Calculated properties

[DFT-r2SCAN] cubic ZnS, Ag_Zn-Al_Zn associate: E(+/0) - E_VBM = 0.07 eV
[DFT-HSE06] RuYNaH6 in F-43m, point defect V_H: E(+/0) - E_VBM = 1.89 eV, E_CBM - E(+/0) = 2.06 eV, E(0/-) - E_VBM = 3.26 eV, E_CBM - E(0/-) = 0.68 eV